First-principles data

Al4BaCaSe4Te4 (space group C222, No. 21) by r²SCAN (remark: doubtful: the cell and its end members may not have kept one structure) => energy relative to the composition-weighted average of BaAl2Se2Te2 and CaAl2Se2Te2 in their Cccm forms 2.214 meV/atom